Calculated properties

Ba6HfO8 [Fm-3m, No. 225] by r2SCAN meta-GGA → lattice thermal conductivity along a at 300 K by the Boltzmann equation in r2SCAN 1.85 W/(m K), lattice thermal conductivity along b at 300 K by the Boltzmann equation in r2SCAN 1.85 W/(m K), lattice thermal conductivity along c at 300 K by the Boltzmann equation in r2SCAN 1.85 W/(m K), free path beyond which half of the heat is carried at 300 K by the Boltzmann equation in r2SCAN 7.5 nm, mean lattice thermal conductivity with one isotope of each element at 300 K by the Boltzmann equation in r2SCAN 1.85 W/(m K), share of the heat-carrying phonons' scattering that is by four-phonon collisions at 300 K by the Boltzmann equation in r2SCAN 12.3 %
Fe2WO6 [Pbcn, No. 60] by Boltzmann equation in r2SCAN+U → share of the lattice thermal conductivity that is tunnelling between modes at 300 K by the Boltzmann equation in r2SCAN+U 13.48 %, mean width of the phonons, as a share of their frequency, in r2SCAN+U at 300 K 2.6 %
M'-YTaO4 [P2/c], element: O by r2SCAN meta-GGA → mean screening shift of O 1s 1.60 eV
NpPd7 [Fm-3m] by DFT (PBEsol) → volume 15.6 Å³/atom
Ti3O3N2 [Cmcm, No. 63] by HSE06 hybrid DFT → theoretical band gap 2.78 eV
HgGa4P4Se [R3m] by r2SCAN meta-GGA → magnetic moment 0.00 μB/atom
AgGe3Te4 [Pm, No. 6] by r2SCAN meta-GGA → free path beyond which half of the heat is carried at 300 K by the Boltzmann equation in r2SCAN 2.4 nm, share of the heat-carrying phonons' scattering that is by four-phonon collisions at 300 K by the Boltzmann equation in r2SCAN 19.9 %
Sc3Mg2Tc [Cmmm, No. 65] by revTPSS → magnetic moment 0.00 μB/atom
NaCu2Te2 [P-3m1, No. 164] by optB86b-vdW → formation energy -0.30 eV/atom
Ti2Si2O7 [C2/m, No. 12] by r2SCAN+DMFT at 600 K with no U on the anions → photon energy at which an insulator's absorption reaches 5 per μm by DMFT 5.5 eV, solar absorptance of an insulator's 200 nm film by DMFT 13 %, absorption coefficient at 633 nm by DMFT 1.1 per μm, reflectance at 633 nm by DMFT 9 %
Y4ZnSi3 [Pmm2, No. 25] by r2SCAN, from the Fermi surface → mean plasma frequency 2.62 eV
Mg2Al2Se5 [P-3m1, No. 164] by PBEsol, with the gap widened to HSE06's → electronic permittivity with the gap widened to HSE06's 5.6, static permittivity with the gap widened to HSE06's 10.2
NdFe2Ge2 [I4/mmm, No. 139] by r2SCAN meta-GGA → bulk modulus 107 GPa
double perovskite Ca3WO6 (001) by r2SCAN+rVV10 → surface energy 1.32 J/m2
SnS2 [Pa-3, No. 205] by r2SCAN+rVV10 → volume 20.9 Å³/atom
Rh2HfSi [Cmcm, No. 63] by r2SCAN, from the optical spectrum → plasma energy of the free electrons 3.81 eV